Computed values

| Formula | Space group | System | Theory | Computed max. energy gap near EF [eV] | Computed energy separation between the highest filled and lowest empty states [eV] |
|---|---|---|---|---|---|
| Mg5PbGe6O18 | P1, triclinic | middle one of the dopant pairs | hybrid DFT (HSE06) | 3.458 | 3.458 |